Calculated properties

DFT-LDA run on monoclinic BaSrHfZrO6 [Cm, no. 8] (remark: doubtful: it includes the strain energy of another functional's geometry) finished: BaSrHf2O6–BaSrZr2O6 mixing energy (Imm2 endmembers as reference) = 0.135 meV/atom